HSE06 run on Si on Ga's site with added H near the interface of pseudomorphic Al0.25Ga0.75N on GaN(0001), 4.2 Å into the Al0.25Ga0.75N from interface 1, the Ga face, (0001), of GaN against Al0.25Ga0.75N (remark: one site in one model; the passivant doesn't stay bonded at the defect; its depth differs with its charge; not checked against measurements) finished: passivation reaction energy (negative if exothermic) exchanging atoms with H2 molecules (Fermi level at mid-gap of GaN) = 1.04 eV
r²SCAN run on near-interfacial B_Si defect with H incorporated in Si4O5N2-on-Si(001), 3.5 Å deep in Si, measured from interface 1 (remark: one site in one model; not checked against measurements) finished: passivation reaction energy (negative if exothermic) exchanging atoms with H2 molecules (Fermi level at mid-gap of Si) = 0.24 eV
r²SCAN run on •N≡Si2Al dangling bond with an added H, near the interface of Si3N4 on polar-face Al0.25Ga0.75N, amorphous Si3N4 on Al0.25Ga0.75N(0001) (metal polarity), interface 1, 1.1 Å into the Si3N4 (remark: one site in one model; a lower structure may be missing; not checked against measurements) finished: passivation reaction energy (negative if exothermic) exchanging atoms with H2 molecules (Fermi level at mid-gap of Al0.25Ga0.75N) = -1.27 eV
r²SCAN run on Si dangling bond (backed by three Si) with added H near the interface of HfO2/SiO2 on Si(001), depth 0.7 Å in the Si, lower (001) face against SiO2, interface 4 (remark: one site in one model; a lower structure may be missing; the same calculation in HSE06 missed its lab check) finished: passivation reaction energy (negative if exothermic) exchanging atoms with H2 molecules (Fermi level at mid-gap of Si) = -0.99 eV
HISS run on B on Si's site with added H near the interface of SiO2 on Si(001) (model 2), 8.0 Å into the Si from interface 1 (remark: one site in one model; not checked against measurements) finished: passivation reaction energy (negative if exothermic) exchanging atoms with H2 molecules (Fermi level at mid-gap of Si) = 0.40 eV
HSE06 run on C vacancy with added 2 H near the interface of nitrided SiO2 on the polar faces of 4H-SiC, 3.8 Å inside 4H-SiC at interface 1 with nitrided SiO2 (Si face, (0001)) (remark: one site in one model; not checked against measurements) finished: passivation reaction energy (negative if exothermic) exchanging atoms with H2 molecules (Fermi level at mid-gap of 4H-SiC) = -0.23 eV
r²SCAN run on Si on Ga's site with added H near the interface of SiO2 on the polar faces of GaN, at a depth of 3.3 Å in GaN, measured from interface 1 between its Ga face (0001) and SiO2 (remark: one site in one model; not checked against measurements) finished: passivation reaction energy (negative if exothermic) exchanging atoms with H2 molecules (Fermi level at mid-gap of GaN) = 0.81 eV